Formula & Symmetry & System & Method & Remark & Result \\
\hline
cubic NbIrZn & F$\bar{4}$3m & (331) surface & r²SCAN & - & surface energy 1.2 J/m² \\
double perovskite LiBa$_{2}$ReO$_{6}$ & - & - & r²SCAN+rVV10 & - & density 7.10 g/cm³; energy above competing phases -99 meV/atom; cohesive energy 5.77 eV/atom \\
Hf2CuGe2 & C2/m & (100) surface & r²SCAN & - & surface energy 1.7 J/m² \\
rhombohedral calcium niobium nitride CaNbN2 & R-3m & - & r²SCAN, for its lowest face & - & surface energy 0.88 J/m²; work function 2.13 eV \\
trigonal Hg$_{2}$SeS & P3$_{1}$21 & - & r²SCAN+rVV10 & - & volume 25 Å³ per atom \\
monoclinic PdSiSe$_{3}$ & C2/m & - & r²SCAN+rVV10 & - & shear modulus 13 GPa; Young's modulus 32 GPa \\
CaPdO2 & C2/m & - & r²SCAN & - & volume 13 Å³ per atom \\
orthorhombic Cd$_{3}$Zn$_{2}$TeSe$_{4}$ & Imm2 & vanadium substituting for cadmium & the study of a defect in HSE06 (with r²SCAN+rVV10's lattice and size correction) & - & defect's donor level by HSE06, below the conduction-band bottom 0.87 eV; defect's deepest level by HSE06, from the nearer band edge 0.43 eV \\
HfTi2O6 & Pbcn & (110) surface & r²SCAN & - & surface energy 1.1 J/m² \\
Sr4AuZn3 & Pmm2 & - & r²SCAN & - & bulk modulus 29 GPa \\
orthorhombic MgHf$_{3}$N$_{4}$ & Cmmm & rich: N & r²SCAN & - & surface energy of the lowest termination of the easiest face at the N-rich limit 1.23 J/m²; work function of the lowest termination of the easiest face at the N-rich limit 3.30 eV \\
NpNiIr & Imma & - & r²SCAN & - & formation energy -0.6 eV per atom \\
hexagonal Ca$_{3}$Ag$_{5}$ & P$\bar{6}$2m & compare: mixture & PBEsol against the same mixture relaxed again & - & energy in PBEsol above the mixture of its competing phases 23 meV per atom \\
tetragonal LiCaSnN & I4mm & neutral vacant nitrogen site, in the nitrogen-rich limit & r²SCAN+rVV10 & - & formation energy 1.4 eV \\
triclinic Ba$_{7}$PdW$_{8}$O$_{32}$ & P1 & - & B3LYP & - & calculated band gap 3.7 eV \\
monoclinic SrGeSe$_{2}$ & P2$_{1}$/c & - & HSE06 & - & magnetic moment 0.0 μB per atom \\
monoclinic Mg$_{3}$Nb$_{2}$O$_{8}$ & C2/c & - & r²SCAN & - & magnetic moment 0.0 μB per atom \\
orthorhombic Ba$_{11}$Sb$_{10}$ & Immm & - & r²SCAN+rVV10 & - & formation energy -1.3 eV per atom \\
ilmenite-type ZnTiO$_{3}$ & R$\bar{3}$ & (10$\bar{1}$4) surface, against: water & HSE06, as a correction to r²SCAN+rVV10 & - & ionisation energy by HSE06 8.31 eV; electron affinity by HSE06 3.54 eV \\
orthorhombic Sr$_{2}$F$_{5}$ & Ibam & (121) surface & r²SCAN+rVV10 & - & work function 8.3 eV \\
SrCd2Cl6 & Pbcn & - & r²SCAN & - & density 3.72 g/cm³; energy above competing phases 18 meV/atom; cohesive energy 3.15 eV/atom \\
hexagonal Ti$_{4}$N$_{3}$ & P6$_{3}$mc & - & r²SCAN+rVV10 & the magnetic order is undecided & largest atomic moment 0.21 μB; magnetisation 0.10 T; size of the spin polarisation at Fermi level 26 %; lead of parallel spins over the best other order 1 meV per magnetic atom \\
hexagonal C$_{6}$N$_{16}$ & P6$_{3}$/m & - & r²SCAN & - & calculated band gap 2.9 eV \\
monoclinic Cd(C$_{4}$H$_{4}$N$_{2}$)(SCN)$_{2}$ & C2/m & - & a fit to the RPA's screening (on r²SCAN's bands) & - & inverse range of the screening 1.28 Å⁻¹ \\